Computed values

Crystal & Space group & System & Functional & Remark & Result \\
\hline
Ag2Cu3Al8 & Cmmm & (110) surface, 20.5 Å film & HSE06 hybrid DFT & doubtful: it includes the strain energy of another functional's geometry & surface formation energy 1.08 J/m² \\
Sc$_3$AsSe$_2$ & C2/m, #12 & - & PET-OMAD-S (machine-learned potential) & - & Hill-averaged shear modulus G$_H$ 48.41 GPa; VRH Young's modulus 122.3 GPa; Voigt-Reuss-Hill Poisson ratio ν$_{VRH}$ 0.264; aggregate compressional wave velocity V$_P$ 5.401 km s⁻¹; transverse wave speed c$_T$ in a polycrystalline solid 3.061 km s⁻¹; θ$_D$^el 375.2 K \\
Sr$_2$Pb$_4$Te$_3$Se$_3$ & C2/m, #12 & - & PET-OMat-S (machine-learned potential) & - & bulk modulus 39 GPa \\
Si2C3 & Cm & - & r2SCAN meta-GGA & - & cell volume per atom 9.7 Å^3/atom \\
Ti3InAl2 & P4/mmm & (110) surface, 8.1 Å film & vdW-DF3-opt1 & - & WF 4.22 eV \\
Mg$_5$Pt$_6$Al & Immm, #71 & Au$_{Pt}$ defect (13-fold site), 1 in every 12 substituted & rev-vdW-DF2 & doubtful: it includes the strain energy of another functional's geometry & substitution energy E$_{sub}$ 0.82 eV \\
In$_4$GaBAs$_6$ & P1, #1 & neutral V$_{In}$ defect (site 2 of 4), 36-atom cell, μ$_i$ = μ$_i$(pure element) & r2SCAN+D4 & doubtful: it includes the strain energy of another functional's geometry & formation energy E$_f$ 3.19 eV \\
V$_2$Ir$_3$Zn & P4/mmm, #123 & Au$_{Zn}$ defect, 1 in every 4 substituted & HSE06 hybrid DFT & - & density of states within about 0.4 eV of the Fermi energy 0.636 states/eV per atom \\
SrIr$_2$B$_2$ & Fddd, #70 & Al$_{B}$ defect, 1 in every 12 substituted & HSE06 hybrid DFT & - & density of states within about 0.4 eV of the Fermi energy 0.128 states/eV per atom \\
HfSiO4 & I41/amd & Re substituting for Si, 12.5% Re & MS0 & doubtful: the cell isn't fully relaxed & total spin magnetic moment of the cell 3 μ_B; max. atomic spin moment m$_s$ 2.212 μ_B \\
Sc5Co4Cu & P4/mmm & (110) surface, 8.7 Å film & r2SCAN meta-GGA & - & mean nearest-neighbour distance 2.598 Å; separation of the film's two opposite outermost atomic planes 6.678 Å; shortest nearest-neighbor distance 2.481 Å \\
Hf3S2SeTe3 & - & neutral S vacancy in a sheet, 36-atom cell & r2SCAN+D3(BJ) & doubtful & total spin magnetic moment of the cell 0.500 μ_B; max. atomic spin moment m$_s$ 0.032 μ_B \\
Co$_4$Fe$_3$Ni & P$\bar{4}$m2, #115 & - & r2SCAN meta-GGA & - & cell volume per atom 11.2 Å^3/atom \\
CaCuBi$_2$ & P4/nmm, #129 & Sn$_{Bi}$ defect (8-fold site), 1 in every 16 substituted & r2SCAN meta-GGA & - & lattice parameter a 4.532 Å; c-axis length 10.00 Å; average distance from the dopant site to its 8 nearest neighbors 3.336 Å; relative change in mean atomic volume -0.584 % \\
(11$\bar{2}$0)-oriented Ta$_2$MoN$_3$ surface & P$\bar{6}$m2, #187 & 8.7 Å thick layer & r2SCAN+rVV10 & doubtful: it includes the strain energy of another functional's geometry & surface formation energy 3.03 J/m² \\
Hf$_5$TaC$_4$N$_2$ & P$\bar{3}$m1, #164 & - & r2SCAN+D3(BJ)-ATM & - & density of states within about 0.4 eV of the Fermi energy 0.177 states/eV per atom \\
Fe$_2$Si$_8$As$_3$P$_5$ & P1, #1 & - & DFT (PBEsol) & - & median optical transition energy 3.489 eV \\
lithium hexachlorohafnate (Li$_2$HfCl$_6$) & R$\bar{3}$, #148 & ultrathin sheet, number of layers: 1 & HSE06+D3 & - & IP 9.10 eV \\
RuAsP & P2/m, #10 & neutral Ru$_{As}$ defect, 24-atom cell, μ$_i$ = μ$_i$(pure element) & r2SCAN meta-GGA & - & formation energy E$_f$ 3.67 eV \\
Ta$_2$Nb$_2$As$_7$P & P1, #1 & - & DFT (PBEsol) & - & Hill-averaged shear modulus G$_H$ 103.4 GPa; VRH Young's modulus 251.0 GPa; maximum zone-centre phonon frequency ω$_{max}$ of the modelled cell 348.6 cm-1; mixing energy relative to TaNbAs$_4$ and TaNbP$_4$ in the Cm structure 6.947 meV per atom; Voigt-Reuss-Hill Poisson ratio ν$_{VRH}$ 0.214; aggregate compressional wave velocity V$_P$ 5.688 km s⁻¹ \\
strontium trisulfide (SrS$_3$) & Aea2, #41 & (010) surface, 16.1 Å thick layer & HISS & - & calculated minimum vertical band gap 2.741 eV \\
AgBiW2O8 & C2/m & neutral W vacancy (4-fold site), 24-atom cell & DFT (PBEsol) & doubtful: a label or description may not fit the structure that was computed & average outward displacement of the defect's nearest neighbors 0.359 Å \\
(10$\bar{1}$0)-oriented TaIrAl surface & P$\bar{6}$2m, #189 & 19.3 Å thick layer & r2SCAN meta-GGA & - & WF 4.54 eV \\
HfPdNiAl & P63mc & - & PET-OMat-S (machine-learned potential) & - & bulk modulus 147 GPa \\